{"compound": "Rh(111)/VSi₂(0001) (fcc/C40) heterointerface", "system": "listed from the bottom up, matched at 3:1 surface cells, strained by up to 1.4%, close-packed rows parallel", "method": "DFT (r2SCAN)", "remark": "this method missed its lab check; an idealized interface", "Wa for VSi₂ over Rh [J/m^2]": 4.88}
{"compound": "clean RuAl(110) surface after uptake of 4.0 F atoms/nm²", "system": "reaction 1/2 F2(g) → F(surface), 1.00 nm² cell", "method": "r2SCAN+rVV10", "remark": "this method missed its lab check; a rebuilt layer, which a real surface needn't reach; r2SCAN+rVV10's magnetism here may be an artefact", "coverage-averaged reaction energy, 0 → this coverage [eV]": -3.98, "average ΔE of reaction over the coverage range from 1.0 per nm² to the present coverage [eV]": -4.05}